| formula | space group | functional | remark | electron effective mass [electron masses] |
|---|---|---|---|---|
| Rb₂Sn₂PSb | P3m1 | DFT (LDA) | - | 0.65 |
| Cs2AcLaSe3S | Pm | TM | doubtful | 0.54 |
| PbCd₃Se₂Te₂ | Cm | hybrid DFT (HSE06) | - | 0.25 |
| Zn₂SnSeS₃ | Cm | PBEsol+U | - | 0.21 |
| PbHgBr₂I₂ | C2/m | r²SCAN+rVV10 | doubtful | 0.29 |
| In₂Ga₂Al₃As₇ | R3m | DFT (r2SCAN) | - | 0.07 |
| Rb₂K₂Au₄Se₃S | Imm2 | DFT (LDA) | - | 0.39 |
| CaCAs₂ | R3̄m | MS2 | - | 0.84 |
| Li₂BaTe₂ | I4/mmm | DFT-PBEsol | doubtful | 0.36 |
| Sr₂YFeO₆ | Fm3̄m | DFT-PBEsol | not the ground state; doubtful: the gap is so narrow that the bands may be inverted | 0.75 |
| CaInSiH | P3m1 | DFT (r2SCAN) | - | 0.26 |
| ZnGa₂S₂Te₂ | C2 | DFT-PBEsol | - | 0.23 |
| Cs₂TaOCl₅ | I4mm | DFT (r2SCAN) | doubtful | 1.75 |
| MgGa₂HfO₆ | R3 | DFT-PBEsol | - | 0.36 |
| KNaLiSb | R3m | DFT (LDA) | doubtful: the gap is so narrow that the bands may be inverted | 0.10 |
| BaPb₂O₃ | C2/c | DFT-PBEsol | - | 0.71 |
| AlInNb₂O₈ | Cm | BEEF-vdW | doubtful | 2.19 |
| CaGaAsO | P63mc | hybrid DFT (HSE06) | doubtful | 0.28 |
| AgMg₂GaSe₄ | I4̄2m | DFT-PBEsol | - | 0.13 |
| CsZnP | P6̄m2 | DFT (r2SCAN) | doubtful | 0.22 |
| CsInS₂ | R3̄m | r²SCAN+rVV10 | doubtful | 0.24 |
| HgZn₅S₃Se₃ | P3m1 | DFT (r2SCAN) | - | 0.15 |
| dicalcium silicate | Fddd | r²SCAN+D4 | - | 0.48 |
| AlIrF₆ | R3̄ | vdW-DF-C09 | - | 4.55 |
| Ca₂PdO₄ | Cmmm | vdW-DF3-opt1 | - | 1.25 |
| InGeSbS | P3m1 | rev-vdW-DF2 | doubtful: the gap is so narrow that the bands may be inverted | 0.21 |
| CeSn3O8 | Pm-3m | DFT (r2SCAN) | - | 0.21 |
| La₂GaFeO₆ | R3̄ | DFT (r2SCAN) | not the ground state; doubtful | 3.77 |
| CsRbAuBr | F4̄3m | DFT (r2SCAN) | - | 0.45 |
| K₂MgCl₂I₂ | I4/mmm | DFT (LDA) | - | 0.37 |
| CsMgAuSe₂ | Cmme | AM05 | doubtful | 0.41 |
| TaBiO5 | C2/c | BLYP | - | 1.40 |